DFT results

CuI (space group P3m1), isolated sheet, 4 monolayers | PBEsol+D3(BJ) (remark: doubtful) | CBM depth below vacuum 2.7 eV [observed: CuI (F-43m): electron affinity 2.1 eV]
NdRh2Si2 (space group I4/mmm), neutral Nd-on-Rh antisite, 25-atom cell | r²SCAN | density of states within about 0.4 eV of the Fermi energy 0.408 states/eV per atom
YScInN3 (space group P-3m1), O at the N position (next to 3 In and 3 Sc), 1 out of 18 | GGA-PBEsol (remark: doubtful) | total magnetization of the cell 0.234 μB | maximum atom-resolved spin moment 0.023 μB
KLi4NbO5 (space group P-1), neutral Li-on-Nb antisite defect, 44-atom cell, μi = μi(pure element) | AM05 (remark: doubtful: it includes the strain energy of another functional's geometry) | energy of formation 11.9 eV
WSeTe (space group P-3m1), isolated sheet, 3 monolayers | r²SCAN (remark: doubtful) | ionization potential (IP) 4.3 eV
EuAl3Ga (space group I4mm) | GGA-PBE | density of states within about 0.4 eV of the Fermi energy 0.738 states/eV per atom | spin polarisation in the vicinity of the Fermi level 52.24 % | maximum atom-resolved spin moment 6.546 μB | alloy formation enthalpy from the I4/mmm parent compounds EuGa4 and EuAl4 -34.96 meV atom⁻¹
WSSe, Cl at the S position in a sheet, 1 out of 12 | r²SCAN (remark: doubtful: it includes the strain energy of another functional's geometry) | substitution energy E_sub 1.7 eV
BAlN2 (space group Pmn2_1) | PET-OMat-S (machine-learned potential) | ΔEf -1.1 eV per atom